According to PBEsol, monoclinic ordered Mg2SnS1.5Se1.5 [#8] has an average distance from the Mg site to its 6 nearest neighbors of 2.729 angstrom.
According to PBEsol, monoclinic Pb3Mg2Sn3S8 [#8] has an average distance from the Mg site to its 6 nearest neighbors of 2.682 angstrom.
At the HSE06 level, monoclinic Cd3Mg3S4Se2 [#12] shows an average distance from the Mg site to its 6 nearest neighbors of 2.663 angstrom.
According to PBEsol, Pb2SnMgTe4 [C2/m] has an average distance from the Mg site to its 6 nearest neighbors of 3.006 angstrom.
At the r2SCAN level, monoclinic ordered Mg0.5Zn0.5S0.5Se0.5 [#10] shows an average distance from the Mg site to its 6 nearest neighbors of 2.635 angstrom.
According to r2SCAN, monoclinic BaSrMgLaTe4 [#10] has an average distance from the Mg site to its 6 nearest neighbors of 3.074 angstrom.
At the PBEsol level, monoclinic ordered Ba0.5Sr0.5Mg2O3 [#12] shows an average distance from the Mg site to its 6 nearest neighbors of 2.206 angstrom.
At the r2SCAN level, monoclinic PbMgSSe [#10] shows an average distance from the Mg site to its 6 nearest neighbors of 2.893 angstrom.
At the r2SCAN level, Mg2HfZrSb4 [P2/m] shows an average distance from the Mg site to its 6 nearest neighbors of 2.968 angstrom.